Computed values

- gaseous RhCp(vtms)(CO)⁺, doublet, cation of: carbonyl(cyclopentadienyl)(vinyltrimethylsilane)rhodium: ωB97X-D3(BJ) minimum center–ligand bond length r(Rh–C) 1.927 angstrom, longest center-to-ligand Rh–C distance 2.275 angstrom, C–Rh–Cp bond angle 128 deg, C-Rh-vtms angle 97 degrees, Cp-Rh-vtms angle 130 degrees